At the PET-OMat-S (machine-learned potential) level, Ti3Co2Ga3 (P-62m) shows a ΔE$_f$ of -0.48 eV atom⁻¹. At the r2SCAN level, hexagonal Li$_3$Y$_3$AgCuZn (P$\bar{6}$, #174) shows a ΔE$_f$ of -0.15 eV atom⁻¹. At the PBEsol level, orthorhombic cesium sodium arsenide CsNa$_5$As$_2$ (Immm, #71) shows a ΔE$_f$ of -0.36 eV atom⁻¹. At the OFR2 level, monoclinic Mo$_3$VSe$_4$Te$_4$ (Pm, #6) (remark: doubtful: it includes the strain energy of another functional's geometry) shows a ΔE$_f$ of -0.51 eV atom⁻¹. According to OFR2, cubic intermetallic VRh$_3$ (Pm$\bar{3}$m, #221) has a ΔE$_f$ of -0.40 eV atom⁻¹. At the PET-OMat-S (machine-learned potential) level, orthorhombic intermetallic Ti$_2$In$_3$ (Fdd2, #43) shows a ΔE$_f$ of -0.05 eV atom⁻¹. At the r2SCAN level, orthorhombic intermetallic NbPd$_2$ (Immm, #71) shows a ΔE$_f$ of -0.45 eV atom⁻¹. According to r2SCAN, tetragonal CuAgGaBO$_4$ (I$\bar{4}$, #82) has a ΔE$_f$ of -1.50 eV atom⁻¹. According to PBEsol, Ba2VO3H (Immm) (remark: doubtful: it relaxed to a cell whose proportions differ from the given one's by over 8%) has a ΔE$_f$ of -2.21 eV atom⁻¹. At the MACE-MPA-0 (machine-learned potential) level, tetragonal Y$_5$OSe$_4$ (I4/m, #87) shows a ΔE$_f$ of -1.90 eV atom⁻¹. At the BEEF-vdW level, trigonal cesium yttrium manganese chloride CsYMnCl$_6$ (P$\bar{3}$1c, #163) (remark: doubtful: it includes the strain energy of another functional's geometry) shows a ΔE$_f$ of -2.05 eV atom⁻¹. According to vdW-DF, NbSnS3Se (P3m1) (remark: doubtful: it includes the strain energy of another functional's geometry) has a ΔE$_f$ of -0.70 eV atom⁻¹. According to HSE06, PbGe7 (P-4m2) (remark: doubtful: it includes the strain energy of another functional's geometry) has a ΔE$_f$ of 0.11 eV atom⁻¹. At the PBEsol level, hexagonal zirconium chromium aluminum silicide Zr$_3$CrAl$_3$Si$_2$ (P$\bar{6}$2m, #189) shows a ΔE$_f$ of -0.55 eV atom⁻¹. According to HSE06, LiIn2Se3I (Cm) has a ΔE$_f$ of -0.87 eV atom⁻¹. According to r2SCAN, triclinic LiCd$_2$GaSe$_3$S (P1, #1) has a ΔE$_f$ of -0.90 eV atom⁻¹. According to r2SCAN, rhombohedral Pb$_3$Hg$_2$S$_4$Te (R3m, #160) has a ΔE$_f$ of -0.38 eV atom⁻¹. At the HSE06 level, tetragonal dimolybdenum nitride (P4$_2$/mnm, #136) (remark: doubtful: it includes the strain energy of another functional's geometry) shows a ΔE$_f$ of -0.16 eV atom⁻¹. As measured, Mo2N (phase not stated) has a formation enthalpy of -19.5 kcal/mol, or -0.2819 eV/atom (298 K). At the BEEF-vdW level, Ca8Zn6AlCd (Cmmm) (remark: doubtful: it includes the strain energy of another functional's geometry) shows a ΔE$_f$ of -0.26 eV atom⁻¹. According to PBEsol+D3(BJ), trigonal MgCd$_3$SeTe$_3$ (P3m1, #156) (remark: doubtful: it includes the strain energy of another functional's geometry) has a ΔE$_f$ of -0.42 eV atom⁻¹. According to PBEsol, tetragonal tantalum tungsten titanium carbide Ta$_2$W$_3$TiC$_6$ (P4mm, #99) has a ΔE$_f$ of -0.32 eV atom⁻¹. According to HSE06, orthorhombic intermetallic MnFe$_3$Co$_2$Pt$_4$ (Pmm2, #25) (remark: doubtful: it includes the strain energy of another functional's geometry) has a ΔE$_f$ of -0.42 eV atom⁻¹. According to r2SCAN+rVV10, monoclinic tin platinum molybdenum selenide SnPt$_2$MoSe$_8$ (P2/m, #10) has a ΔE$_f$ of -0.38 eV atom⁻¹. At the r2SCAN level, tetragonal intermetallic Zr$_2$Pb (I4/mcm, #140) shows a ΔE$_f$ of -0.26 eV atom⁻¹.